OH-terminated α-cristobalite SiO2(101), 4.9 single SiOH/nm², reaction O-H* + Si2H6 → O-SiH3* + SiH4 (first ligand exchange), 1.63 nm² simulation cell; transition-state theory on ωB97M-V//r2SCAN+rVV10 (remark: r2SCAN+rVV10 missed its lab check on barriers; a lower path may exist); log10 of the rate constant of crossing the barrier in s⁻¹ (from the adsorbed state, 300 °C): -4.2; log10 of the rate constant of crossing the barrier in s⁻¹ (from the adsorbed state, 400 °C): -1.9
clean (110) surface of tungsten, reaction HfCl4 → HfCl3* + Cl* at a full inhibitor layer of benzaldehyde (bound by benzaldehyde → C7H5O* + ½ H2; 2.0 per nm²), less one molecule per cell,, 1.48 nm² periodic slab model; r2SCAN+rVV10; reacting Hf-Cl distance at the transition state: 2.93 Å; reacting Cl-W distance at the transition state: 2.58 Å
β-Si3N4 [P63/m], Y on Si's site; DD-RSH-CAM (remark: this charge state isn't settled); distance from the Y atom to its nearest neighbour, N (charge +2): 2.20 Å; displacement of the Y atom from the lattice site (charge +2): 2.23 Å; distance from the Y atom to its nearest neighbour, N (charge +1): 2.19 Å; displacement of the Y atom from the lattice site (charge +1): 2.09 Å; distance from the Y atom to its nearest neighbour, N (charge 0): 2.16 Å; displacement of the Y atom from the lattice site (charge 0): 2.08 Å
EtCOOH adsorbed on bare α-Al2O3(0001), intact molecule, surface coverage 0.73 nm^-2; r2SCAN+rVV10 (remark: at best metastable, as a reacted form is lower in r2SCAN+rVV10); shortest bond from adsorbate O to surface Al: 1.87 Å; largest change in C-O bond length on adsorption: -0.035 Å; largest change in C-C bond length on adsorption: 0.022 Å
indium-doped HfO2 in the polar Pca2_1 phase, In on 6.25% of cation sites with compensating V_O on 1.56% of O sites, (001)-oriented film, ε = -2% (biaxial), one Hf30In2O63 special quasirandom structure, monodomain, x1 along the long cell axis, x3 along P referenced to fluorite; LDA (remark: not checked against measurements); elastic constant C44: 92 GPa; elastic constant C55: 100 GPa; elastic constant C66: 141 GPa
amorphous MoO3 with 4.1 OH per nm² (a model of molybdenum's native oxide), reaction MoCp2H2 → MoH(C5H5)2* + H* (MoCp2H2 = bis(cyclopentadienyl)dihydridomolybdenum), 1.46 nm² cell, gas at 10 Pa; transition-state theory on rev-vdW-DF2//r2SCAN+rVV10 (remark: this method missed its lab check on sticking probabilities; one patch of a glass that a learned potential made; the path was followed in a higher electronic state; with estimated vibrations); Arrhenius activation energy of the reaction from the adsorbed state (250 °C): 0.84 eV; log10 of the rate constant of the reaction from the adsorbed state in s⁻¹ (250 °C): 5.7; log10 of the reverse rate constant in s⁻¹ (250 °C): 12.4; log10 of the forward rate per site in s⁻¹, ignoring the reverse reaction (250 °C): 4.1
Zn(C2H5)F* → ZnF* + C2H5* on Mo(110); rev-vdW-DF2 (remark: this method missed its lab check); activation barrier from the adsorbed reactant: 0.05 eV; energy of the transition state relative to the gas-phase reactant: -1.77 eV
pristine Cu(111) slab, band of the scissor of CH2 bonded to C and S (one mode per cell) at the reacting site after the step EtSH → SEt* + H* (EtSH dissociates at a bond to H), slab model with a cell area of 0.9 nm²; r2SCAN+rVV10 (remark: such values missed their lab check in r2SCAN+rVV10; the product may have lower forms); harmonic wavenumber: 1440 cm-1
monoclinic HfO2 [P21/c], La on Hf's site; DD-RSH-CAM (remark: this method missed its lab check); highest stable charge: 1 e; lowest stable charge: -1 e
the aqueous cleavage of the Mo-O bond of MoO2(OH)-OMoO2OH (a cluster model of MoO3) by acetic acid, 3 further explicit waters, etchant at 1 mol/L, a path on which the metal first binds the new group; ωB97M-V/SMD//B3LYP-D4 (remark: this method missed its lab check; includes the metal's uptake of water; the metal may hold too few waters; forms with a further bridge, which can be much lower, were left out); electronic energy of the third intermediate relative to the separated reactants (with the bond whole and a new group other than water on the metal): -53.3 kJ/mol; electronic energy of the fourth transition state relative to the separated reactants (Mo-O breaks): -38.8 kJ/mol; electronic energy of the product complex relative to the separated reactants: -15.0 kJ/mol
the gas-phase reaction CoCp(CO) + Si(OH)(CH3)(OSiH3)2 → CoH(OSi(CH3)(OSiH3)2)Cp(CO), second reactant: a molecular model of a silanol beside a methyl; surface modeled: a low-k organosilicate; transition-state theory with Eckart tunneling on ωB97M-V//ωB97X-D3(BJ) (remark: not checked against measurements; needs a change of spin, so may be far slower); log10 of the reaction probability per collision (100 °C, singlet path, high-pressure limit): -19.7; log10 of the reaction probability per collision (200 °C, singlet path, high-pressure limit): -17.4; log10 of the reaction probability per collision (300 °C, singlet path, high-pressure limit): -15.9; log10 of the reaction probability per collision (400 °C, singlet path, high-pressure limit): -14.7
gas-phase dissociation SiCl3(NHtBu)⁻ → SiCl3 + NHtBu⁻; ωB97M-V//ωB97X-D3(BJ) (remark: not checked against measurements); dissociation energy at 0 K: 4.01 eV
RuO(C6H6)* dissociation to Ru(C6H6)* + O* at the (10-15) surface of ruthenium; RPBE//rev-vdW-DF2 (remark: a bond is so stretched that an adsorbate may be little more than its pieces; the barrier may be too low, as DFT didn't follow the whole path); activation barrier from the adsorbed reactant: 0.24 eV
aqueous-phase Si–C scission by OH⁻ in the Si(CH2SiH3)F2-CH2SiH3 cluster model of SiC or SiCO, associative attack at 1 molar etchant, with 3 more water molecules included explicitly; PBE0-D3(BJ)/SMD//B3LYP-D4 (remark: this method missed its lab check; the change with temperature is unreliable); log10 of the Eyring rate per bond in s⁻¹ (80 °C, 1 mol/L of etchant): -4.0
diamond cubic silicon [Fd-3m], nearest-neighbor Ge_Si–Se_Si pair, charge +2, atom: Se with 3 Si at 2.49 Å and 1 Ge at 2.62 Å, part of the defect; r2SCAN ΔSCF (remark: such values missed their lab check, which had only other elements; one k-point can split like atoms by about 0.3 eV; less sure, as charge may have moved towards the hole); core-level Se 3d binding-energy shift (relative to Se on Si's site at charge 0): 1.23 eV; final-state (screening) part of the Se 3d shift (relative to Se on Si's site at charge 0): 0.10 eV
AlN(0001), with NH2 on three in four of the top Al atoms and NH3 on the rest, inhibitor layer of butylphosphonic acid (bound by BuPO3H2 → PC4H10O3* + H*), 1.00 nm² cell; ωB97M-V//r2SCAN+rVV10 (remark: r2SCAN+rVV10 missed its lab check on layers' densities and losses; the polar slab has an unscreened field; this layer may not form); reaction energy per added molecule (from 0 to 1 per nm²): -1.53 eV; reaction energy per added molecule (from 1 to 2 per nm²): -1.72 eV; reaction energy per added molecule (from 2 to 3 per nm²): -1.47 eV; reaction energy per added molecule (from 3 to 4 per nm²): -1.52 eV; reaction energy per added molecule (from 4 to 5 per nm²): -0.72 eV